DFT results

- tetragonal Cu2CN2 in I4/mmm, tetragonal, (100) in-plane biaxial strain of -1.5%: B3LYP calculated minimum direct energy gap 3.256 eV
- antifluorite Rb2S: DFT-PBEsol calculated minimum direct energy gap 2.420 eV
- monoclinic NaLiAl2O4 in Pc, monoclinic, under biaxial strain of +2% in the (100) plane, other dimensions fixed: HSE06@PBE calculated minimum direct energy gap 5.744 eV
- tetragonal Ba2HfZrO6 in P4/mmm, tetragonal, uniaxial strain ε = +3% along [100]: HSE06@PBE calculated minimum direct energy gap 5.019 eV
- trigonal Cu2InAlS4 in P-3m1, trigonal: DFT-HSE06 calculated minimum direct energy gap 2.355 eV
- tetragonal Li2BaI4 in P-42m, tetragonal: DFT-HSE06 calculated minimum direct energy gap 4.808 eV
- monoclinic InGa5S6 in Cm, monoclinic: r2SCAN+D3(BJ) calculated minimum direct energy gap 1.991 eV
- rhombohedral Cd2Zn3S3Se2 in R3m, rhombohedral, uniaxial strain ε = +1.5% along [0001]: DFT-PBEsol calculated minimum direct energy gap 1.077 eV